First-principles data

CCSD(T)//ωB97X-D3(BJ) run on gas-phase electron-impact dissociative ionization e + Ru(OH)3 → Ru(OH)2⁺ + OH + 2e (remark: not checked against measurements; a ground state's spin is unsure) finished: reaction threshold energy from thermochemistry at 0 K = 11.76 eV
r²SCAN-D4//ωB97X-D3(BJ) run on gas-phase electron-impact dissociative ionization e + W(CO)(NO) → W(NO)⁺ + CO + 2e (remark: not checked against measurements; a ground state's spin is unsure) finished: reaction threshold energy from thermochemistry at 0 K = 10.11 eV
r²SCAN-D4//ωB97X-D3(BJ) run on gas-phase dissociative electron attachment e⁻ + tBu-amd → CH3C(N)NC(CH3)3⁻ + tBu, parent molecule: the neutral radical of the N,N'-di-tert-butylacetamidinato ligand (remark: not checked against measurements) finished: reaction threshold energy from thermochemistry at 0 K = 0.61 eV
B2GP-PLYP-D3(BJ)//ωB97X-D3(BJ) run on gas-phase EI fragmentation pathway NbO(NH2) + e⁻ → Nb(NH2) + O⁺ + 2e⁻ (remark: not checked against measurements) finished: reaction threshold energy from thermochemistry at 0 K = 21.18 eV